First-principles data

scalar-relativistic ωB97M-V run on isolated Ne⁰–Pb⁰ atom pair, lowest electronic state found, relative to the separated-atom limit (remark: not checked against measurements; lacks spin-orbit coupling, which matters here) finished: E_int at R = 1.5 Å = 12.22 eV, E_int at R = 1.6 Å = 8.041 eV, E_int at R = 1.8 Å = 3.527 eV, E_int at R = 2 Å = 1.548 eV, E_int at R = 2.2 Å = 0.661 eV, E_int at R = 2.4 Å = 0.264 eV
scalar-relativistic r²SCAN run on isolated K⁰–Cd⁰ atom pair, lowest electronic state found, relative to the separated-atom limit (remark: not checked against measurements) finished: E_int at R = 0.25 Å = 9512.0 eV, E_int at R = 0.3 Å = 6351.7 eV, E_int at R = 0.35 Å = 4297.5 eV, E_int at R = 0.4 Å = 3010.8 eV, E_int at R = 0.45 Å = 2181.3 eV, E_int at R = 0.5 Å = 1622.4 eV